binary-encounter-Bethe (BEB) theory on Hartree-Fock orbitals with an ωB97M-V threshold predicts that gaseous GeOF (name: fluorooxogermanium) (remark: not checked against measurements; its ionization threshold is unsure) has a peak position of the electron-impact ionization cross section of 92 eV.
binary-encounter-Bethe (BEB) theory on Hartree-Fock orbitals with an ωB97M-V threshold predicts that gaseous EtCOMe (name: 2-butanone) (remark: not checked against measurements) has a peak position of the electron-impact ionization cross section of 82 eV.
binary-encounter-Bethe (BEB) theory on Hartree-Fock orbitals with an ωB97M-V threshold predicts that gaseous SiH3 (name: silyl radical) (remark: not checked against measurements) has a peak position of the electron-impact ionization cross section of 56 eV.
binary-encounter-Bethe (BEB) theory on Hartree-Fock orbitals with an ωB97M-V threshold predicts that gaseous (SiMe2OMe)2O (name: 1,3-dimethoxytetramethyldisiloxane) (remark: not checked against measurements) has a peak position of the electron-impact ionization cross section of 80 eV.
binary-encounter-Bethe (BEB) theory on Hartree-Fock orbitals with an ωB97M-V threshold predicts that gaseous dmp (name: 3-dimethylaminopropyl radical) (remark: not checked against measurements) has a peak position of the electron-impact ionization cross section of 76 eV.
binary-encounter-Bethe (BEB) theory on Hartree-Fock orbitals with an ωB97M-V threshold predicts that gaseous SiH2FCl (name: chlorofluorosilane) (remark: not checked against measurements) has a peak position of the electron-impact ionization cross section of 79 eV.
binary-encounter-Bethe (BEB) theory on Hartree-Fock orbitals with an ωB97M-V threshold predicts that gaseous NsBu2 (name: di-sec-butylaminyl radical) (remark: not checked against measurements) has a peak position of the electron-impact ionization cross section of 77 eV.
binary-encounter-Bethe (BEB) theory on Hartree-Fock orbitals with an ωB97M-V threshold gives gaseous N2H2 (name: diazene) (remark: not checked against measurements) a peak position of the electron-impact ionization cross section of 86 eV.
binary-encounter-Bethe (BEB) theory on Hartree-Fock orbitals with an ωB97M-V threshold predicts that gaseous C2HF3 (name: trifluoroethylene) (remark: not checked against measurements) has a peak position of the electron-impact ionization cross section of 111 eV.
binary-encounter-Bethe (BEB) theory on Hartree-Fock orbitals with an ωB97M-V threshold gives gaseous CF3CH=CHF (name: (E)-1,3,3,3-tetrafluoropropene) (remark: not checked against measurements) a peak position of the electron-impact ionization cross section of 112 eV.
binary-encounter-Bethe (BEB) theory on Hartree-Fock orbitals with an ωB97M-V threshold gives gaseous CH3CO (name: acetyl radical) (remark: not checked against measurements) a peak position of the electron-impact ionization cross section of 86 eV.
binary-encounter-Bethe (BEB) theory on Hartree-Fock orbitals with an ωB97M-V threshold predicts that gaseous SnCl (name: tin monochloride) (remark: not checked against measurements) has a peak position of the electron-impact ionization cross section of 54 eV.